## Cu6PtGa in P4/mmm
PET-OMat-S (machine-learned potential) results
volume: 12.7 Å^3/atom

## Ta2Nb2Si3Ge in Pm, +0.75% biaxial strain in the (001) plane
TPSS results
density of states N(E) averaged over approximately EF ± 0.2 eV: 0.410 states/eV per atom

## Ti2ZrMoSi4 in Pm, -1% uniaxial strain along [001]
DFT (PBE) results
longest Zr–X distance (X = first-shell neighbor): 2.837 angstrom
mean lateral strain ε_lat: 0.298 %

## Sb3InSe2Te4, atomically thin sheet
DFT (LDA) results
remark: doubtful
CBM depth below vacuum: 4.77 eV

## ScInGaN3 in Imm2
DFT (PBEsol) results
volume: 13.6 Å^3/atom

## InScO3 in R3c
DFT (LDA) results
volume: 11.9 Å^3/atom

## Ga2AlP3 in P3m1, +2.4% biaxial strain in the (0001) plane, other dimensions held
MACE-MPA-0+D3(BJ) (machine-learned potential) results
remark: without LO-TO splitting
highest phonon wavenumber at q = 0 (without LO–TO splitting): 431 cm⁻¹

## Fe2Se3O9 in P63/m, +3% uniaxial strain along [0001]
HSEsol results
remark: not the ground state
theoretical band gap: 2.83 eV

## In4GaAsSb4 in R-3m
DFT (PBEsol) results
ΔEf: 0.00 eV per atom

## ZrGeSi4N8 in R3m, +1% biaxial strain in the (11-20) plane
GFN1-xTB (tight binding) results
volume: 9.8 Å^3/atom

## Mg2CeCu9 in P63/mmc
DFT (LDA) results
ΔEf: -0.13 eV per atom

## indium(II) telluride (InTe) in P-6m2, on the lattice of InSe
PBE+D3(BJ) results
average nearest-neighbor distance ⟨dNN⟩: 2.724 angstrom
average distance from the Te site to its 3 nearest neighbors: 2.770 angstrom

## Hg2Zn3SeTe4 in Imm2, +3% biaxial strain in the (001) plane
DFT (LDA) results
longest Zn–X distance (X = first-shell neighbor): 2.636 angstrom
ε⊥ (normal to the (001) plane): -4.003 %

## Nb2MnCo3 in P63/mmc
PET-OMat-S (machine-learned potential) results
volume: 12.9 Å^3/atom

## As2SeS2, atomically thin sheet, -1% biaxial strain in its plane
hybrid DFT (HSE06) results
theoretical minimum direct energy gap: 3.148 eV

## Hf2TiO6 in Immm, on the lattice of Hf2ZrO6
DFT (r2SCAN) results
frequency of the lowest Γ-point optical mode (negative values denote imaginary frequencies): -212.0 cm⁻¹

## CdZn2SeTe2 in Cm, +2.4% biaxial strain in the (010) plane, other dimensions held
DFT (r2SCAN) results
average nearest-neighbor distance ⟨dNN⟩: 2.606 angstrom
d_min(Se–first shell): 2.501 angstrom
longest Se–X distance (X = first-shell neighbor): 2.713 angstrom

## AgAl3 in Pm-3m
DFT (PBE) results
frequency of the lowest Γ-point optical mode (negative values denote imaginary frequencies): 90.02 cm⁻¹

## WMoSeTe3 in Pm
PBE+D3(BJ) results
ΔEf: -0.22 eV per atom

## Hf3Nb3Si2 in R32
DFT (PBE) results
remark: doubtful: it includes the strain energy of another functional's geometry
ΔEf: -0.27 eV per atom

## GeC4Si3 in P3m1
GFN1-xTB (tight binding) results
me*: 0.50 m0

## ordered Sn0.25Si0.625Ge0.125 in P3m1, +1% uniaxial strain along [11-20]
MACE-MPA-0 (machine-learned potential) results
strain energy: 0.645 meV per atom
longitudinal stress in uniaxial tension (+) or compression (−): 0.853 GPa

## Pb7S4Se3 in R-3m, R-3m order with 29% unlike pairs
PET-OMat-S (machine-learned potential) results
volume: 28.3 Å^3/atom

## Hf2GeSiSe2 in P-4m2
DFT (PBEsol) results
elastic stiffness coefficient c44: 92.46 GPa

## KNaMnF4 in Amm2
DFT (r2SCAN) results
net magnetic moment μ: 0.00 μ_B/atom

## SnNiPF in P4/mmm, at 4 GPa
DFT (PBEsol) results
density of states N(E) averaged over approximately EF ± 0.2 eV: 0.986 states/eV per atom
avg. Fermi velocity vF: 2.436 10⁵ m/s
spin polarization ratio near the Fermi energy: -78.42 %
max. atomic spin moment ms: 0.657 μ_B

## Cs2PdF6 in Fm-3m
DFT (PBEsol) results
me*: 3.14 m0

## CdZn2S3 in P3m1, -1.2% biaxial strain in the (0001) plane
PBE0 results
theoretical minimum direct energy gap: 3.113 eV

## rhenium selenide sulfide (ReSeS) in P-6m2
DFT (LDA) results
remark: doubtful: it includes the strain energy of another functional's geometry
ΔEf: -0.30 eV per atom

## Sc2GeSiO7 in Cm
AM05 results
theoretical band gap: 4.49 eV

## orthorhombic tridymite (silicon(IV) oxide) in C2221, -2% biaxial strain in the (001) plane
DFT (PBE) results
me*: 0.54 m0
experiment: SiO2 (amorphous): electron mass 0.5 m_e (film, tunnelling effective mass, thermally grown thin oxide, Fowler-Nordheim tunnelling)

## silver chromium diselenide (AgCrSe2) in R3m, +1% biaxial strain in the (0001) plane
DFT (PBE) results
frequency of the lowest Γ-point optical mode (negative values denote imaginary frequencies): 41.23 cm⁻¹